Within DFT-PBEsol, ScIrRuB2 (I-4m2, No. 119) is found to have an average DOS within approximately ±0.2 eV of the Fermi level of 0.374 states/eV per atom, a polycrystalline shear modulus in the Voigt-Reuss-Hill approximation of 96.62 GPa, a Young's modulus (Voigt–Reuss–Hill average) of 252.2 GPa, an elastic stiffness c11 of 362.2 GPa, an elastic stiffness c12 of 154.4 GPa and an elastic stiffness c13 of 168.1 GPa.